Calculated properties

Formula, Space group, Case, Theory, Remark, Result, expt.
cubic LaAlO₃, Pm3̄m, -, r2SCAN+D3(BJ), -, electron effective mass 0.54 m_0, -
BaSrZr2O6, R3m, -, MACE-MPA-0+D3(BJ) (machine-learned potential), -, lowest zone-center optical phonon frequency (negative if imaginary) -144.0 cm^-1, -
HfWC₂, R3̄m, -, DFT-LDA, -, lowest zone-center optical phonon frequency (negative if imaginary) 103.3 cm^-1, -
Ba2TiSnO6, Amm2, +1.6% uniaxial strain along [100], optB88-vdW, -, volume per atom 14.3 A^3/atom, -
rock-salt RbI, Fm-3m, at 1 GPa, GW (G₀W₀@LDA), -, calculated min. direct gap 5.988 eV, "RbI (NaCl structure, Fm-3m) at ambient pressure: band gap = 6.15 eV"
rock-salt MgSe, Fm-3m, -, DFT (PBEsol), -, volume per atom 20.2 A^3/atom, -
La₂YTaO₇, Cmmm, -, SevenNet-0+D3(BJ) (machine-learned potential), -, volume per atom 14.7 A^3/atom, -
HfNb₃Si₄, Pmmm, external pressure of 12 GPa, DFT (PBEsol), -, volume per atom 14.8 A^3/atom, -
V₈CN, P4/mmm, -, DFT (PBE), -, DOS within ~0.2 eV of EF 1.298 states/eV per atom, -
Ge2SSe, -, "sheet, +2% uniaxial strain along a shortest lattice vector", DFT (PBEsol), -, in-plane transverse strain -1.498 %, -
Pd₃Nb₂Se₈, Pbam, uniaxial strain ∥ [100]: -3.6%, DFT (PBEsol), -, maximum distance from Se to its first-shell neighbors 2.611 Å, -
ScGa₄Al₃N₈, Pm, -, r2SCAN meta-GGA, -, formation energy per atom -1.17 eV atom⁻¹, -
TaW₂, I4/mmm, -, PET-OMAD-S (machine-learned potential), -, elastic constant C44 99.23 GPa; νH 0.332; aggregate compressional wave velocity VP 4.497 km/s; transverse sound velocity vt of the polycrystalline aggregate 2.254 km/s; θD from elastic constants 296.9 K, -
MgSnTe2, P4/mmm, -, DFT (PBE), -, polycrystalline shear modulus in the Voigt-Reuss-Hill approximation 25.67 GPa; Young's modulus (Voigt–Reuss–Hill average) 64.19 GPa; elastic constant C11 76.86 GPa; elastic constant C12 39.87 GPa; elastic constant C13 12.18 GPa; elastic constant C33 103.8 GPa, -
Cd5S3Se2, R3m, +2% biaxial strain in the (0001) plane, r2SCAN meta-GGA, -, strain perpendicular to the (0001) plane -1.768 %, -
Hf₆ZrN₇, C2/m, +2.4% (001) biaxial strain, RPBE, -, DOS within ~0.4 eV of EF 0.326 states/eV per atom, -
Hf4TaC5, R-3m, +1% biaxial strain in the (10-10) plane, PET-OMAD-S (machine-learned potential), -, volume per atom 12.1 A^3/atom, -
NaLiTa₂O₆, R3, uniaxial strain ∥ [0001]: +1.5%, HSE06@PBE, -, calculated min. direct gap 5.199 eV, -
La2Zr2O7, Fd-3m, -, SCAN, doubtful, reciprocal of the direction-averaged inverse hole effective mass 0.832 m_0, -
Pt₂Bi₂Te₅, P3̄m1, -, SevenNet-l3i5 (machine-learned potential), doubtful: it includes the strain energy of another functional's geometry, formation energy per atom -0.24 eV atom⁻¹, -
Ga₂NP, P3m1, -, DFT (PBEsol), without LO-TO splitting, highest Γ-point phonon frequency 562 cm^-1, -
ZnSiO3, Ibam, +1.2% uniaxial strain along [001], DFT (PBE), -, unit-cell edge length a 9.453 Å; lattice constant b 10.90 Å; unit-cell edge length c 5.599 Å; crystallographic density Dx 3.257 g cm⁻³; average nearest-neighbor distance ⟨dNN⟩ 1.704 Å; d_min(Si–first shell) 1.635 Å, unstrained ZnSiO3 (amorphous): density = 3.86 g/cm³ (glass)
TaSe₂, P6₃/mmc, external pressure of 2 GPa, DFT-LDA, -, DOS within ~0.2 eV of EF 0.819 states/eV per atom, -
Co2OS, P-4m2, spins ferromagnetic, PW91, -, DOS within ~0.4 eV of EF 1.046 states/eV per atom; spin polarization near the Fermi level -60.85 %; largest atomic spin magnetic moment 0.865 μB, -